Calculated properties

We ran r2SCAN on HSE06 geometries on the arsenic–vacancy pair in diamond cubic Si (charge 0, spin 1/2, about Cs symmetry, nucleus: Si with 4 Si at 2.36 Å, 3.82 Å from the atom with the most spin) and found that its Voronoi spin population of the atom is 0.037 electrons.